Simulation summary

rhombohedral HgZnC₂O₆ (space group R-3, No. 148), Ag substitutional on Hg, site fraction 1/4 by DFT (PBE) -> net spin magnetisation per cell 0.999 μB, largest local magnetic moment (spin contribution) 0.322 μB